Computed values

According to r²SCAN+D3(BJ)-ATM, Cs2TeCl4Br2 (I4/mmm, No. 139) has an average high-frequency dielectric constant of 3.428, a n_avg (long-wavelength limit, mean over directions) of 1.852 and a birefringence (n_e − n_o) of 0.095. At the HSE06 level, Hf2IrRh (Fm-3m) (remark: doubtful: it includes the strain energy of another functional's geometry) shows an enthalpy of formation of -1.01 eV/atom. At the PET-MAD-S 1.6 (machine-learned potential) level, Rh3Pt (Pm-3m, No. 221) shows a lowest Γ-point phonon frequency excluding acoustic modes (imaginary reported as negative) of 156.2 cm-1. According to AK13, layered perovskite MgRb2F4 has an average high-frequency dielectric constant of 1.927, a n_avg (long-wavelength limit, mean over directions) of 1.388 and a birefringence (n_e − n_o) of -0.004. At the PBEsol level, Ag2BeGeS4 (I-42m, No. 121) shows a direction-averaged hole mass m_h (harmonic mean) of 0.327 m_e, a Hill shear modulus of 26.68 GPa, a modulus of elasticity (Hill average) of 71.47 GPa, a C11 of 87.19 GPa and a C12 of 62.01 GPa. According to rVV10, ordered Si0.25Ge0.75S2 (I-42m, No. 121) has a volume per atom of 22.4 Å^3/atom. According to HISS, WPbCaO6 (P312, No. 149) (on the lattice of SrPbWO6) has a computed E_g of 3.46 eV. At the r2SCAN level, Hg6S2Te3Se (P1, No. 1) shows a ρ of 7.700 g/cc, a mean distance to the closest neighbouring atom of 2.650 Å, a unit cell dimension a of 7.691 Å, a unit-cell edge length b of 7.696 Å, a lattice constant c of 7.707 Å and a mean interatomic distance between selenium and its 4 nearest neighbouring atoms of 2.700 Å. At the r²SCAN+SOC level, SrIrCuZn (R3m) (-1% uniaxial strain along [1-100]) shows a N(E) within ~0.2 eV of E_F of 0.422 states/eV per atom, an average Fermi velocity of 4.749 10⁵ m/s, an energy difference ΔE with respect to the unstrained lattice of 0.962 meV/atom and a tension-positive uniaxial stress of -1.428 GPa. According to r2SCAN, AlAu2 (Cmmm, No. 65) has a lowest Γ-point phonon frequency excluding acoustic modes (imaginary reported as negative) of -47.10 cm-1. According to HSE06+D3, ordered BCl1.5I1.5 (Pm, No. 6) has a minimum first-shell coordination distance d_min of Cl of 1.726 Å and a longest Cl bond length in the first coordination shell of 1.732 Å. According to PET-OMat-S (machine-learned potential), InTlCs2Cl4 (P2/m, No. 10) (remark: without LO-TO splitting) has a highest phonon wavenumber at q = 0 (without LO–TO splitting) of 137 cm-1.